First-principles data

| crystal | space group | case | method | V/N [Å^3/atom] |
|---|---|---|---|---|
| cubic AlLaSrGeO6 | F-43m | - | r2SCAN | 11.0 |
| tetragonal hafnium zirconium carbide Hf4ZrC4 | I4/m | - | r2SCAN | 14.0 |
| orthorhombic Sc2B3C | Pmma | - | r2SCAN | 9.5 |
| tetragonal ruthenium silicide RuSi | P4/nmm | - | r2SCAN+rVV10 | 13.1 |
| CsSc3S5 | C2/m | - | r2SCAN+rVV10 | 23.6 |
| rhombohedral calcium magnesium antimonide Ca3MgSb3 | R3c | - | r2SCAN | 28.8 |
| TiMoAl2Si2 | C2 | - | r2SCAN | 14.6 |
| monoclinic hafnium tungsten oxide HfW2O8 | C2/m | - | r2SCAN | 15.7 |
| Ta2SiO7 | C2/c | - | r2SCAN | 12.1 |
| orthorhombic TiGeO4 | Cmmm | - | r2SCAN | 9.9 |
| CaMgSn2N4 | R-3m | - | r2SCAN+rVV10 | 12.0 |
| monoclinic zinc nickel iron oxide Zn5Ni24FeO30 | C2/m | - | r2SCAN+U | 9.3 |
| Hf2TiTe2 | I4/mmm | - | r2SCAN+D4 | 24.5 |
| orthorhombic Sr2LiSiF | Pmma | - | HSEsol | 25.3 |
| tetragonal Nb3ZrSiS4 | I4/mcm | no spin | r2SCAN | 31.7 |
| orthorhombic Al3Rb6H4F11 | Pmmm | - | r2SCAN | 18.0 |